r2SCAN predicts that Sr<sub>2</sub>Pt<sub>2</sub>Zn<sub>15</sub> (R-3m, rhombohedral) has a Sr 4d contribution to N(E<sub>F</sub>) in states per eV per Sr atom of 0.59, a Pt 5d contribution to N(E<sub>F</sub>) in states per eV per Pt atom of 0.19 and a Zn 3d contribution to N(E<sub>F</sub>) in states per eV per Zn atom of 0.007.
r2SCAN gives SrCaSi<sub>2</sub> (Pmc2<sub>1</sub>, orthorhombic) a Sr 4d contribution to N(E<sub>F</sub>) in states per eV per Sr atom of 0.43, a Ca 3d contribution to N(E<sub>F</sub>) in states per eV per Ca atom of 0.28 and a Si 3p contribution to N(E<sub>F</sub>) in states per eV per Si atom of 0.14.
r2SCAN gives Sr2Au9Bi (R-3m) a Sr 4d contribution to N(E<sub>F</sub>) in states per eV per Sr atom of 0.24, an Au 5d contribution to N(E<sub>F</sub>) in states per eV per Au atom of 0.049, a Bi 6s contribution to N(E<sub>F</sub>) in states per eV per Bi atom of 0.013 and a Bi 6p contribution to N(E<sub>F</sub>) in states per eV per Bi atom of 0.50.
r2SCAN gives La<sub>2</sub>Au<sub>6</sub>Si<sub>3</sub> (P-62m, hexagonal) a La 5d contribution to N(E<sub>F</sub>) in states per eV per La atom of 0.59, a La 4f contribution to N(E<sub>F</sub>) in states per eV per La atom of 0.092, an Au 5d contribution to N(E<sub>F</sub>) in states per eV per Au atom of 0.10 and a Si 3p contribution to N(E<sub>F</sub>) in states per eV per Si atom of 0.46.
r2SCAN gives Pd<sub>5</sub>SnP (P4/mmm, tetragonal) a Pd 4d contribution to N(E<sub>F</sub>) in states per eV per Pd atom of 0.32, a Sn 5s contribution to N(E<sub>F</sub>) in states per eV per Sn atom of 0.051, a Sn 5p contribution to N(E<sub>F</sub>) in states per eV per Sn atom of 0.58 and a P 3p contribution to N(E<sub>F</sub>) in states per eV per P atom of 0.43.
r2SCAN+U gives NiGa<sub>2</sub>CrO<sub>6</sub> (C2/c, monoclinic) a Ni 3d contribution to N(E<sub>F</sub>) in states per eV per Ni atom of 0.025, a Ga 4s contribution to N(E<sub>F</sub>) in states per eV per Ga atom of 0.00, a Ga 4p contribution to N(E<sub>F</sub>) in states per eV per Ga atom of 0.004, a Cr 3d contribution to N(E<sub>F</sub>) in states per eV per Cr atom of 0.14 and an O 2p contribution to N(E<sub>F</sub>) in states per eV per O atom of 0.023.
r2SCAN predicts that La<sub>3</sub>Co<sub>2</sub>In<sub>3</sub> (C2/m, monoclinic) has a La 5d contribution to N(E<sub>F</sub>) in states per eV per La atom of 0.46, a La 4f contribution to N(E<sub>F</sub>) in states per eV per La atom of 0.062, a Co 3d contribution to N(E<sub>F</sub>) in states per eV per Co atom of 0.61, an In 5s contribution to N(E<sub>F</sub>) in states per eV per In atom of 0.026 and an In 5p contribution to N(E<sub>F</sub>) in states per eV per In atom of 0.30.
r2SCAN gives Zr<sub>3</sub>CuZn<sub>3</sub> (Imm2, orthorhombic) a Zr 4d contribution to N(E<sub>F</sub>) in states per eV per Zr atom of 1.01, a Cu 3d contribution to N(E<sub>F</sub>) in states per eV per Cu atom of 0.12 and a Zn 3d contribution to N(E<sub>F</sub>) in states per eV per Zn atom of 0.018.
r2SCAN gives Er<sub>2</sub>ReB<sub>6</sub> (Pbam, orthorhombic) an Er 5d contribution to N(E<sub>F</sub>) in states per eV per Er atom of 0.15, a Re 5d contribution to N(E<sub>F</sub>) in states per eV per Re atom of 0.81 and a B 2p contribution to N(E<sub>F</sub>) in states per eV per B atom of 0.083.
r2SCAN predicts that Hf<sub>2</sub>Ni<sub>3</sub>P<sub>3</sub> (Pnma, orthorhombic) has a Hf 5d contribution to N(E<sub>F</sub>) in states per eV per Hf atom of 0.44, a Ni 3d contribution to N(E<sub>F</sub>) in states per eV per Ni atom of 0.56 and a P 3p contribution to N(E<sub>F</sub>) in states per eV per P atom of 0.23.
r2SCAN predicts that CuSnP2 (I-42d) has a Cu 3d contribution to N(E<sub>F</sub>) in states per eV per Cu atom of 0.46, a Sn 5s contribution to N(E<sub>F</sub>) in states per eV per Sn atom of 0.023, a Sn 5p contribution to N(E<sub>F</sub>) in states per eV per Sn atom of 0.15 and a P 3p contribution to N(E<sub>F</sub>) in states per eV per P atom of 0.69.
r2SCAN predicts that Sm<sub>2</sub>PdGa<sub>12</sub> (P4/nbm, tetragonal) has a Sm 5d contribution to N(E<sub>F</sub>) in states per eV per Sm atom of 0.36, a Pd 4d contribution to N(E<sub>F</sub>) in states per eV per Pd atom of 0.11, a Ga 4s contribution to N(E<sub>F</sub>) in states per eV per Ga atom of 0.055 and a Ga 4p contribution to N(E<sub>F</sub>) in states per eV per Ga atom of 0.16.